AgPd<sub>6</sub>Pt [P4/mmm] was studied in PET-OMat-S (machine-learned potential), where its G<sub>VRH</sub> equals 40.18 GPa, its aggregate Young's modulus Y (VRH) equals 111.4 GPa, its elastic stiffness coefficient c<sub>11</sub> equals 185.8 GPa, its elastic stiffness coefficient c<sub>12</sub> equals 153.6 GPa, its elastic stiffness coefficient c<sub>13</sub> equals 149.8 GPa and its elastic stiffness coefficient c<sub>33</sub> equals 194.0 GPa. IrTeBr [P3m1] was studied in DFT-HSE06 (remark: doubtful: it includes the strain energy of another functional's geometry), where its ΔH<sub>f</sub> equals -0.45 eV/atom. Within SevenNet-l3i5 (machine-learned potential), Nb<sub>3</sub>GeO<sub>6</sub> [P6<sub>3</sub>22] ((0001) plane strained biaxially by -0.8%) is found to have a strain energy per atom of 1.476 meV atom⁻¹ and an average in-plane normal stress (+ tensile, − compressive) of -2.127 GPa. Within DFT-r2SCAN, MoW<sub>5</sub>Nb [Fmm2] ((010) plane strained biaxially by +2%) is found to have a largest W–ligand distance in the first coordination shell of 3.255 Å and an out-of-plane strain normal to (010) of -1.632 %. TaGaO<sub>4</sub> [P1] was studied in DFT-PBEsol, where its energy relative to the ordered P2/c structure equals 39.61 meV atom⁻¹. Ru<sub>2</sub>YBP [Cmcm] was studied in DFT-HSE06, where its calculated band gap equals 0.00 eV. Within N12, Hg<sub>3</sub>MgSe<sub>3</sub>Te [Pmm2] is found to have a ΔH<sub>f</sub> of -0.19 eV/atom. Within MS2, PbMn<sub>7</sub> [Fm-3m] is found to have a total magnetic moment per atom of 3.40 Bohr magnetons per atom. Ti<sub>2</sub>Te [Cmcm] was studied in DFT-HSE06 (remark: doubtful: it includes the strain energy of another functional's geometry), where its ΔH<sub>f</sub> equals -0.49 eV/atom. PbCl<sub>2</sub>F [I4/mmm] was studied in B1WC, where its calculated band gap equals 1.72 eV. Within PBEsol+DMFT, Pt<sub>2</sub>RhAg<sub>5</sub> [P3m1] (lattice parameters set to Fe<sub>5</sub>RhPt<sub>2</sub> values) is found to have a maximum long-time d-shell magnetic moment in the paramagnetic phase of 0.274 μB, a maximum instantaneous local moment of a d shell of 1.265 μB and a quasiparticle mass enhancement 1/Z of 1.200. Within DFT (LDA), TaW<sub>2</sub>SiMo<sub>2</sub> [I4/mmm] is found to have a D(E) averaged from about 0.4 eV below to about 0.4 eV above E<sub>F</sub> of 0.688 states/eV per atom. HoSb2O4Cl [P4/mmm] was studied in DFT-HSE06, where its calculated band gap equals 1.71 eV. Al<sub>4</sub>Ir<sub>5</sub>Hf [P4/mmm] was studied in DFT (LDA), where its D(E) averaged from about 0.2 eV below to about 0.2 eV above E<sub>F</sub> equals 0.231 states/eV per atom. Within PET-MAD-S 1.6 (machine-learned potential), CuAu3Ag2In4Sn2 [Amm2] is found to have a G<sub>VRH</sub> of 16.21 GPa, an aggregate Young's modulus Y (VRH) of 45.24 GPa, a highest Γ-point phonon frequency of the simulation cell of 171.3 1/cm, an energy relative to the ordered Fmm2 structure of 1.290 meV atom⁻¹, a VRH Poisson's ratio of 0.395 and a v<sub>L</sub> (polycrystal) of 3.101 km s⁻¹. Within DFT-PBEsol, PbCoRh<sub>2</sub> [I4/mmm] is found to have an a-axis length of 4.039 Å, a lattice parameter c of 7.309 Å, a crystallographic density D<sub>x</sub> of 13.14 g/cm^3 and an avg. NN distance r<sub>NN</sub> of 2.724 Å.